Simulation summary

Task: estimate the HSE06+D3 result for CrP2N5 (P-1).
Answer: formation energy -0.50 eV per atom

Q: What does r2SCAN+U give for Zn6FeRhO9 (zinc iron rhodium oxide) (P6_3/mmc)?
A: The formation energy is -1.59 eV per atom.

Task: estimate the r²SCAN result for LiZr2S3 (P6322) (no spin).
Answer: formation energy -1.78 eV per atom

Q: What does r2SCAN+rVV10 give for V2OTe2 (I4/mmm)?
A: The formation energy is -1.26 eV per atom.

Q: What does r²SCAN give for La8MgCo6 (R-3)?
A: The formation energy is 0.05 eV per atom.

Q: What does r²SCAN give for In2Sn3Si2 (indium tin silicide) (P1)?
A: The formation energy is 0.06 eV per atom.

Task: estimate the r²SCAN result for AuNO3 (Cmcm).
Answer: formation energy -0.09 eV per atom

Task: estimate the r2SCAN+rVV10 result for In3SbS4 (R-3m).
Answer: formation energy -0.45 eV per atom

Task: estimate the r²SCAN result for W4CrFePtCu (Pbcm).
Answer: formation energy 0.01 eV per atom

Task: estimate the r2SCAN+rVV10 result for BiGaTiS5 (P-1).
Answer: formation energy -0.84 eV per atom

Q: What does r²SCAN give for Cs4NaAgBi2 intermetallic (C2/m)?
A: The formation energy is -0.47 eV per atom.

Task: estimate the r²SCAN result for SrCO3 (P6_2).
Answer: formation energy -2.25 eV per atom
In experiments on SrCO3 (strontianite, Pnma), the formation enthalpy is -291.9 kcal/mol, or -2.532 eV/atom (298 K).